Simulation summary

Q: What does r2SCAN meta-GGA give for Li2Ag2TiS4 in I-42m?
A: The lattice constant a is 5.934 Å, the lattice constant c is 10.77 Å, the density is 3.554 g/cm³, the mean distance to the nearest neighbour is 2.391 Å and the mean distance from Ag to its 4 nearest neighbours is 2.541 Å.

Q: What does GGA-PBEsol give for La3Tl3S3TeSe2 in Cm?
A: The calculated smallest direct gap is 1.645 eV.

Q: What does r2SCAN meta-GGA give for Zn2MgSe3 in Imm2, no. 44?
A: The hole mass (harmonic mean over directions) is 0.367 m_e.

Q: What does GGA-PBEsol give for VMoHf2N2 in Pm, no. 6?
A: The longitudinal speed of sound in a polycrystal is 5.938 km/s, the transverse speed of sound in a polycrystal is 3.274 km/s and the elastic Debye temperature is 463.7 K.

Task: estimate the r2SCAN meta-GGA result for GaZn2AgTe4 in I-42m, no. 121.
Answer: lattice constant a 6.232 Å, lattice constant c 12.19 Å, density 5.742 g/cm³ and mean distance to the nearest neighbour 2.658 Å

Task: estimate the r2SCAN meta-GGA result for Zn3CoMg2 in R-3m, no. 166.
Answer: volume 14.8 Å³/atom

Q: What does PET-OMat-S (machine-learned potential) give for PdCo3N in Pm-3m, no. 221?
A: The bulk modulus is 200 GPa.

Task: estimate the vdW-DF2 result for Cu2Rh in I4/mmm, no. 139.
Answer: density of states within about 0.2 eV of the Fermi level 1.221 states/eV per atom and mean Fermi velocity 2.901 10⁵ m/s

Task: estimate the GGA-PBEsol result for AuRb2Cl in Fm-3m, no. 225.
Answer: static permittivity 9.7

Q: What does DFT-LDA give for TiSi3C4 in Amm2 (+0.75% uniaxial strain along [010])?
A: The calculated smallest direct gap is 1.578 eV.

Q: What does HSE06 hybrid DFT give for Sn2Rh in Fm-3m, no. 225 (under biaxial strain of +1% in the (001) plane)?
A: The calculated band gap is 0.00 eV.
Experiment gives unstrained Sn2Rh (C16, I4/mcm) a band gap of 0 eV (a metal, no gap).

Task: estimate the r2SCAN meta-GGA result for GaCuPdBa in R3m, no. 160.
Answer: density 6.707 g/cm³, mean distance to the nearest neighbour 2.706 Å, lattice constant a 4.380 Å and mean distance from the Cu site to its 6 nearest neighbours 2.601 Å